Calculated properties

* InAlO2 (Pna2_1): r²SCAN electron effective mass 0.78 m₀
* Sc5In3N8 (Immm): GGA-PBEsol electron effective mass 0.36 m₀
* Sc5AgSe8 (F-43m): SCAN+rVV10 electron effective mass 0.63 m₀
* B5N4P (I-4): GGA-PBEsol (remark: doubtful) electron effective mass 0.36 m₀
* CaSiN2 (calcium silicon nitride) (I-42d): r²SCAN electron effective mass 1.34 m₀
* NaInRuH6 (P312): HSE electron effective mass 0.64 m₀
* Na2PdS2 (Immm): r²SCAN+D3(BJ) (remark: doubtful) electron effective mass 0.42 m₀
* SrCaF2Br2 (P-1): GGA-PBEsol electron effective mass 0.39 m₀
* PbHgS2 (P3m1): v2-sregTM electron effective mass 0.17 m₀
* Cs2KRbAg2Sb2 (Pm): r²SCAN electron effective mass 0.63 m₀
* Ba3SeTe2 (Immm): vdW-DF3-opt2 (remark: doubtful) electron effective mass 0.38 m₀
* BeHgSn2As4 (I-42m): LMBJ electron effective mass 0.04 m₀